Simulation summary

* K3LaBr6 in R-3, no. 148, (11-20) slab, 4.1 Å film: r²SCAN E_vac − E_VBM 6.13 eV
* MgTi2Ir2 in P4/mbm, no. 127, (100) slab, 11.1 Å film: GGA-PBEsol electron work function 3.99 eV
* Bi3Te2Se2 in C2/m, no. 12, (110) slab, 8.3 Å film: TASK electron affinity (EA) 3.92 eV
* Na2LaO6I in R-3, no. 148, substitutional chlorine on the oxygen site, 1 in 18: GGA-PBEsol energy of substitution 1.16 eV